Computed values

KCuO2 (Cmcm) was studied in r²SCAN+U, where its density equals 3.24 g/cm³.